DFT results

r2SCAN run on (001) Pt5NiCu6 surface (Immm), 17.1 Å thick film finished: work function = 5.25 eV
optB88-vdW run on SnSb2Te4 (R-3m), substitutional I on the Te site (3-fold site), 1 in every 16 substituted finished: calculated largest energy gap near the Fermi level = 0.371 eV, calculated energy separation between the highest filled and lowest empty states = 0.000 eV